First-principles data

PBE0-D3(BJ)//ωB97X-D3(BJ) predicts that the gas-phase dissociative electron attachment e⁻ + Ni(allyl)(hfac) → Ni(allyl) + hfac⁻ (hfac: hexafluoroacetylacetonato) (remark: not checked against measurements) has a thermochemical reaction threshold ΔE(0 K) of 0.85 eV.
ωB97M-V//ωB97X-D3(BJ) predicts that the gas-phase dissociative ionization e⁻ + MnCp(C2H4)(CO)2 → MnCp(CO)2⁺ + C2H4 + 2 e⁻ (remark: not checked against measurements; the double hybrid and the other functionals disagree; a ground state's spin is unsure) has a thermochemical reaction threshold ΔE(0 K) of 7.67 eV.
r²SCAN-D4//ωB97X-D3(BJ) predicts that the gas-phase dissociative ionization e⁻ + HfCp(NMe2)3 → HfCp(NMe2)2 + NMe2⁺ (rearranged) + 2 e⁻ (remark: not checked against measurements) has a thermochemical reaction threshold ΔE(0 K) of 9.64 eV.
CCSD(T)//ωB97X-D3(BJ) gives the gas-phase DI channel e⁻ + ZrCl₄(NH₃) → 2e⁻ + ZrCl₃(NH₃)⁺ + Cl (remark: not checked against measurements) a thermochemical reaction threshold ΔE(0 K) of 11.00 eV.
CCSD(T)//ωB97X-D3(BJ) predicts that the gas-phase ion-pair formation e⁻ + SnMe3(OSiH3) → SnMe3⁺ + SiH3O⁻ + e⁻ (remark: not checked against measurements) has a thermochemical reaction threshold ΔE(0 K) of 7.62 eV.
CCSD(T)//ωB97X-D3(BJ) gives the gas-phase dissociative ionization e⁻ + Si(CH2SiMe3)F3 → SiF3⁺ + CH2SiMe3 + 2 e⁻ (remark: not checked against measurements) a thermochemical reaction threshold ΔE(0 K) of 13.50 eV.
PBE0-D3(BJ)//ωB97X-D3(BJ) gives the reaction V(NCO)₄(g) + e⁻ → V(NCO)₃⁻(g) + NCO(g) (remark: not checked against measurements) a thermochemical reaction threshold ΔE(0 K) of 0.37 eV.
r²SCAN-D4//ωB97X-D3(BJ) gives the gas-phase dissociative ionization e⁻ + Pt(CO)3(PMe3) → Pt(CO)2(PMe3)⁺ + CO + 2 e⁻ (remark: not checked against measurements) a thermochemical reaction threshold ΔE(0 K) of 7.97 eV.